Calculated properties

hybrid DFT (HSE06) predicts that an O vacancy near the interface of amorphous SiO2 on amorphous InGaZnO4 (model 2) (5.7 Å into the amorphous SiO2 from interface 1) (remark: one site in one model; this method missed its lab check) has a transition level above valence band of amorphous InGaZnO4 (+2/0) of 1.64 eV.